Simulation summary

r2SCAN gives In2O3:Nb (Ia-3, [Nb] = 9.5×10²⁰ cm⁻³, 3.12% of In sites) (periodic array of neutral dopants, site beside 6 O, at the undoped r2SCAN lattice, site symmetry 2) (remark: not checked against measurements; another form is close in energy, and other methods may prefer it) a linear lattice strain per dopant density of 2.37 Å³ and a calculated change in the band gap from the dopants' lattice strain alone of -0.038 eV. r2SCAN gives P-4m2 Si3Ge with 7.5×10²⁰ C atoms/cm³ occupying 2.08% of the Si positions (ordered alloy, periodic array of neutral dopants, site beside 4 Si, at the undoped r2SCAN lattice, site symmetry -42m) (remark: not checked against measurements; another form is close in energy, and other methods may prefer it) a linear lattice strain per dopant density of -8.35 Å³ and a calculated change in the band gap from the dopants' lattice strain alone of -0.043 eV. r2SCAN gives In2O3 (Ia-3) with Ti on 3.12% of the In sites (9.5×10²⁰ cm⁻³) (periodic array of neutral dopants, site beside 6 O, at the undoped r2SCAN lattice, site symmetry 2) (remark: not checked against measurements; another form is close in energy, and other methods may prefer it) a linear lattice strain per dopant density of -0.83 Å³ and a calculated change in the band gap from the dopants' lattice strain alone of 0.014 eV.